DFT results

r²SCAN run on AgCuNa₄P₂ (space group #12) finished: hole mass (at 4° from the normal to the ab plane) = 0.41 m_e, hole mass (along b) = 0.99 m_e, hole mass (at 4° from a) = 1.5 m_e